Q: What does N12 give for Pb_Sb (site 2 of 3) in Ba₂YPd₃Sb₄ in C222, No. 21 (1 in 12)?
A: The D(E) averaged from about 0.4 eV below to about 0.4 eV above EF is 0.422 states/eV per atom.

Q: What does DFT-PBEsol give for Mn substituting for Si in chalcopyrite CdSiAs2 in I-42d (25% Mn)?
A: The theoretical occupied-unoccupied gap is 0.000 eV.

Task: estimate the DFT-r2SCAN result for the (100) surface of Ti3Ta in Imm2 (8.4 Å film).
Answer: average nearest-neighbor distance 2.727 Å, distance between the top and bottom atomic planes of the slab 7.250 Å and min. internuclear distance 2.655 Å

Task: estimate the DFT (LDA) result for the (111) surface plane of Ni (nickel) (18.0 Å film).
Answer: E_vac − EF 5.48 eV
Experiment gives it a work function of 5.22 eV (fcc, single crystal, (111) face, thermionic emission).

Task: estimate the DFT-PBEsol result for Ba3SrCa2O6 in P-62m.
Answer: V/N 17.1 Å³ per atom

Task: estimate the DFT-PBEsol result for a (100)-cut slab of HfTiC₂ (about 10 Å thick ({110} on the underlying cubic axes), with Nb for the outermost Ti).
Answer: E_vac − EF 3.85 eV

Task: estimate the DFT-PBEsol result for Sb_Si in Sr₂SiCN₄ in C2/m, No. 12 (1 in 4).
Answer: total spin magnetic moment of the cell 0.999 μB and largest on-site spin moment 0.178 μB

Q: What does TM give for Zr3MoC2N2 in Cm?
A: The D(E) averaged from about 0.2 eV below to about 0.2 eV above EF is 0.407 states/eV per atom.

Q: What does DFT-HSE06 give for Mg2Hf2Pt3 in Cm?
A: The V/N is 18.5 Å³ per atom.

Task: estimate the DFT-r2SCAN result for Mg₂ZnHgTe₄ in Pm, No. 6.
Answer: Voigt–Reuss–Hill shear modulus 15.71 GPa, Young's modulus (Voigt–Reuss–Hill average) 41.75 GPa, largest normal-mode wavenumber at the simulation cell's Brillouin-zone center 272.4 cm-1, energy relative to the composition-weighted average of MgHgTe₂ and MgZnTe₂ in their Pmn21 forms 2.208 meV per atom, Hill-averaged Poisson ratio 0.329 and polycrystalline longitudinal sound velocity 3.434 km s⁻¹

Q: What does HSEsol give for a 2D sheet of AsP₅ (remark: doubtful)?
A: The E_vac − E_CBM is 3.89 eV.

Q: What does r2SCAN+SOC give for the LaMnSbO₆(112̄0) surface in P312, No. 149 (5.1 Å film) (remark: doubtful: it includes the strain energy of another functional's geometry)?
A: The surface formation energy is 1.26 J m-2.